When Ga on Zr's site next to a vacancy of O in monoclinic ZrO2 [P21/c] (charge 0, spin 1/2, on the O site with 3 Zr at a mean 2.09 Å, about C1 symmetry, nucleus: Zr with 6 O at 2.04 to 2.26 Å, with the most spin) is calculated with PBEsol on HSE06 geometries (remark: hardly checked against measurements for such a metal; this charge is never the stable one; the orbital term is left out, and may be large; the isotropic part lacks core polarization), the anisotropic component (A∥ − A_iso)/2 of the ⁹¹Zr hyperfine tensor is -12.1 MHz.